Computed values

CeAl2PuO6 (space group C2)
functional: r²SCAN+U
average electron effective mass: 6.30 m₀

Bi₂FeGaO₆ (bismuth iron gallium oxide) (space group P2₁/c)
functional: r²SCAN+U
average electron effective mass: 12.00 m₀

BaSnF₄ (barium tin fluoride) (space group R3̄m)
functional: DFT (r2SCAN)
average electron effective mass: 0.63 m₀

Co₁₅O₂₈ (cobalt oxide) (space group P1̄)
functional: r²SCAN+U
average electron effective mass: 12.00 m₀